First-principles data

crystal  space group  system  method  remark  result
gas-phase reaction SiF2Cl2 → SiF2Cl + Cl  -  -  a collision-limit estimate on PBE0-D3(BJ)  not checked against measurements  log10 of the upper limit to the high-pressure-limit rate constant (s⁻¹) at 200 °C -34.1; log10 of the upper limit to the high-pressure-limit rate constant (s⁻¹) at 300 °C -25.1; log10 of the upper limit to the high-pressure-limit rate constant (s⁻¹) at 400 °C -18.8
H₂* + F* → HF* + H* on an Si-terminated TaSi₂(10-12) slab  -  -  harmonic transition-state theory on rev-vdW-DF2  this method missed its lab check on barriers; DFT didn't follow the whole path  log10 of the site-normalized forward rate constant in s⁻¹ at unit coverages, 200 °C -2.0; log10 of the site-normalized forward rate constant in s⁻¹ at unit coverages, 300 °C -0.1; log10 of the site-normalized forward rate constant in s⁻¹ at unit coverages, 400 °C 1.2; log10(k_rev/s⁻¹) at 300 °C, per site at unit coverages 8.3
gas-phase reaction SiCl(CH3)3 + SiH3OSiOSiH3 → Si(CH3)3(SiCl(OSiH3)2)  -  second reactant: a molecular model of a twofold Si, which is a silylene; surface modeled: silica  ωB97X-D3(BJ)  -  length of the first reactant's silicon–chlorine bond undergoing reaction 2.08 Å; Mayer bond index for the Si-Cl bond that reacts in the first reactant 1.09; Hirshfeld charge of Si in the first reactant 0.39 e
cross-layer V_S–N_S complex in freestanding single-layer 2H-WS₂  -  -  HSE  not checked against measurements  binding energy Eb (neutral pair from neutral constituents, energy cost of separating the pair) 0.53 eV
POCl₃ adsorbed on the α-cristobalite SiO₂ (101) surface (4.9 single silanols nm⁻²)  -  molecularly adsorbed at 0.61 per nm²  ωB97M-V//r2SCAN+rVV10  the same calculation in r2SCAN+rVV10 missed its lab check  E_ads (negative for stable adsorption) -0.71 eV
SiHI2 adsorbed on Si-terminated tetragonal WSi2(112)  -  -  r2SCAN+rVV10//rev-vdW-DF2  the same calculation in rev-vdW-DF2 missed its lab check; some starts fell apart, so it may be short-lived  formation energy referenced to gas-phase HI, SiH₄ and H₂ -2.84 eV
a-Ga₂O₃  -  O atom (bonded to 3 Ga; 3.67 Å from the defect) at an O vacancy (charge +2; the missing O was bonded to 3 Ga; nearest metals Ga at 2.4 Å, Ga at 2.4 Å, Ga at 3.0 Å, Ga at 3.2 Å and Ga at 3.5 Å)  r²SCAN  such values missed their lab check; a learned potential made the glass; includes a lasting rearrangement of the glass  oxygen-17 quadrupolar coupling C_Q 5.43 MHz; electric-field-gradient (EFG) asymmetry η 0.82
a-InGaZnO₄  -  H atom (neighbours Ga at 1.76 Å (which has 4 O), In at 1.97 Å (5 O); nearest O at 2.47 and 2.51 Å) at interstitial H (charge -1; as H on metal; nearest metals Ga at 1.8 Å, In at 2.0 Å, Ga at 2.9 Å, In at 2.9 Å and In at 3.0 Å)  r²SCAN  such values missed their lab check, which had only other elements; a learned potential made the glass; usually not the lowest form at this charge  ²H quadrupolar coupling constant (C_Q) 0.050 MHz; electric-field-gradient (EFG) asymmetry η 0.20
rutile TiO2 with 1 Sn for Ti in 8 formula units  -  (110) film at 0% biaxial strain, space group C2/m, the ideal rutile cell's axes a ≤ b, single domain at 0 K and fixed strain  r2SCAN+rVV10 with PBEsol's Born charges and ε∞  this method missed its lab check; undoped rutile TiO2 comes out much too soft  lowest principal static dielectric constant 178; intermediate principal value of the static permittivity tensor 224; maximum static dielectric eigenvalue ε_max 378
AlN (aluminium nitride)  P6₃mc  threading screw dislocation (TSD), Burgers vector [0001], line along [0001], core structure: double 6 ring, with bonds between like atoms, dipole array with cores 19 Å apart  r²SCAN  the same calculation in HSE06 missed its lab check  E_HOMO − E_VBM(bulk), with bulk Eg = 4.91 eV 2.75 eV; lowest unoccupied state above the bulk valence band maximum, for a bulk band gap of 4.91 eV 4.59 eV
amorphous Ga-Zn oxide (Ga:Zn = 1:2)  -  O atom (bonded to 1 Ga and 3 Zn; to 1 Ga and 2 Zn without the defect; 3.17 Å from the defect) at an O vacancy holding one H (charge -1; as H on metal; the missing O was bonded to 2 Ga and 2 Zn; nearest metals Ga at 1.8 Å, Zn at 2.6 Å, Zn at 2.8 Å, Zn at 3.3 Å and Zn at 3.4 Å)  LAK on r2SCAN geometries  such values missed their lab check; a learned potential made the glass; metals trap two of the electrons, and in HSE06 such forms are almost never as stable as charge +1; includes a lasting rearrangement of the glass  oxygen-17 quadrupolar coupling C_Q 3.14 MHz
gaseous AlH2(NEtMe2)  -  name: (ethyldimethylamine)dihydridoaluminium  ωB97M-V without VV10//ωB97X-D3(BJ)  not checked against measurements  mean static electronic polarisability 15.9 Å^3